Calculated properties

When K$_2$SnSrTe$_4$ (space group I$\bar{4}$2m, #121) (under uniaxial strain of +1.5% in the [100] direction) is calculated with r²SCAN, the volume per atom is 38 Å³/atom.
When La2NiTe (space group R-3m) (on the lattice of La2PtTe) is calculated with HSE03, the calculated band gap is 0.0 eV.
We ran mBJ on O$_2$PbSr (space group Pmc2$_1$, #26) and found that its calculated band gap is 2.2 eV.
We ran DD-RSH-CAM on AlHgISe (space group P3m1, #156) and found that its calculated direct gap E$_g$,dir is 2.454 eV.
When Zr3PdPt2Zn3In3 (space group Imm2) (at 20 GPa) is calculated with r2SCAN+SOC, the electronic density of states near the Fermi level (within about 0.4 eV) is 0.317 states/eV per atom.
When Au$_3$Pd (space group Imm2, #44) is calculated with PBEsol, the crystallographic density D$_x$ is 17.70 g/cm³, the mean nearest-neighbor separation is 2.824 angstrom, the unit-cell edge length a is 2.846 angstrom, the unit-cell parameter b is 18.76 angstrom, the c-axis lattice parameter is 4.901 angstrom and the average distance between Pd and its 12 nearest neighbours is 2.846 angstrom.
We ran PBEsol on F$_4$Rb$_2$S$_2$Te (space group C2/m, #12) and found that its Debye temperature from elastic constants is 128.5 K.
We ran HISS on LaSi$_4$Ti$_2$ (space group I4/mmm, #139) (at the lattice parameters of LaTi$_2$Ga$_4$) and found that its calculated band gap is 0.0 eV.